Simulation summary

BaMg4Zn4 (P4_2/nmc) by DFT-r2SCAN → A^U 10
Ca2NiC2 (C2/c) by DFT-r2SCAN → A^U 21
Mn2NiSn3 (Cmmm) by DFT-r2SCAN → A^U 0.29
Sc5Sn3Se (P6_3/mcm) by DFT-r2SCAN → A^U 0.12
Ca2Co2Ga3 (C2/m) by DFT-r2SCAN → A^U 1.4
ZrNiRuGa (F-43m) by DFT-r2SCAN → A^U 1.9
Ni2RhS4 (Imma) by DFT-r2SCAN → A^U 0.06
YFe2GeP (I4mm) by DFT-r2SCAN → A^U 0.19
Ca2RuSnN (P4/mmm) by DFT-r2SCAN → A^U 3.8
La2AgAl5 (Cmcm) by DFT-r2SCAN → A^U 0.59
MnGa5 (I4/mcm) by DFT-r2SCAN → A^U 0.21
Sr4CoIr3O12 (P-1) by r²SCAN+U → A^U 0.17